Cd4Te3Se (Pmm2) by HSE → computed energy gap 1.39 eV
Co2CaO4 (No. 88) by r2SCAN+U → largest site-resolved magnetic moment 1.79 μ_B, J_s 0.00 T, min(E_non-FM) − E_FM -31 meV per magnetic atom
SrHfGeO5 (C2/c), neutral O vacancy by r²SCAN → change in total supercell magnetisation on introducing a vacancy 0.00 μ_B
gamma-CuI (No. 216) by r2SCAN+rVV10 → magnetic moment 0.00 μB per atom
Ti3SiC (No. 63), (011) surface plane by r²SCAN → WF 3.83 eV
Sr15Cu8ZnIr8O48 (P1) by r2SCAN+U → largest site-resolved magnetic moment 1.12 μ_B, J_s 0.00 T, min(E_non-FM) − E_FM -31 meV per magnetic atom
AlVCo2 (No. 225), (110) surface plane by r²SCAN → surface energy 2.68 J m-2
TaTiSbO6 (No. 33), start: r²SCAN by G0W0 from r2SCAN → min. E_g^dir (G0W0, r2SCAN start) 3.94 eV, difference between the direct and fundamental band gaps (G0W0 from r2SCAN) 0.12 eV
VAl15Zn8O32 (No. 166) by r2SCANh → computed energy gap 2.54 eV
V5Si4 (No. 62), (120) surface plane by r²SCAN → surface energy 2.14 J m-2
ordered Ge0.5Si0.5Se2 (No. 82) by HSE → computed energy gap 2.49 eV
CuAlOS (P4/nmm) by r²SCAN → cell volume per atom 14.2 A^3/atom
BeTe (No. 216) by evGW0 from r2SCAN → evGW0 direct band gap 5.18 eV; vs observed: smallest direct gap 4.1 eV (zinc blende, 300 K, optical reflection)
In2CdSiSb4 (No. 121) by HSE06+D3 → computed energy gap 0.93 eV
monoclinic MoY2O6 by r²SCAN → STH binding energy 0.55 eV, STH level depth 1.62 eV
V4CrFe3O16 (No. 5), (110) surface plane by r2SCAN+U → E_ads(H) on an anion -0.75 eV
Pb2B2O5 (No. 1) by r²SCAN → magnetic moment 0.00 μB per atom
RbAuPb3 (I4mm) by r2SCAN+rVV10 → ΔH_f -0.22 eV atom⁻¹
Pt2Si (I4/mmm), (101) surface by r²SCAN → WF 4.97 eV; vs observed: Pt2Si (I4/mmm): work function 5.6 eV
Sc6O (No. 162) by GGA-PBEsol → magnetic moment 0.00 μB per atom
Sc5Si4 (No. 92) by r²SCAN → mean energy for a set of vacant lattice sites 1.63 eV
Ag2GeTeS2 (Imm2) by r2SCAN+rVV10 → crystal density 5.35 g/cm3, ΔE vs. competing phases 37 meV/atom, cohesion energy 3.38 eV atom⁻¹
MgHf3N4 (Pm-3m), compare: mixture by PBEsol against the same mixture relaxed again → formation energy with respect to competing phases (PBEsol) -20 meV/atom
K10O3I4 (No. 139) by r²SCAN → magnetic moment 0.00 μB per atom
Hf2YN3 (No. 186), (10-12) surface plane by r²SCAN → surface energy 2.03 J m-2
Pd4CaSb2 (No. 136), (301) surface plane by r²SCAN → surface energy 1.00 J m-2
Ge5Te6 (No. 166) by optB86b-vdW → cell volume per atom 27.3 A^3/atom
ordered Cd0.2Zn0.8Te0.8Se0.2 (No. 44) by r2SCAN+rVV10 → crystal density 5.69 g/cm3, ΔE vs. competing phases 13 meV/atom, cohesion energy 2.65 eV atom⁻¹
GaZnPS (No. 160), point defect Ti_Ga by r2SCAN, against HSE06's band edges → defect donor level below the conduction band edge 1.60 eV, acceptor level above the VBM 2.00 eV, energy separation between the deepest defect level and the nearest band edge 1.19 eV
Co4Fe3 (No. 139) by r²SCAN → cell volume per atom 11.3 A^3/atom
BiVO4 (Pbcn), neutral O vacancy, O-rich by r²SCAN → energy of formation 3.82 eV
Mg3TeO6 (No. 146), ion: Cu, by: interstitial, directions: 1 by a search for hops corrected in HSE06 (with a learned potential, which alone relaxed some or all structures) → HSE06 diffusion barrier for interstitial copper along the most favourable path 0.948 eV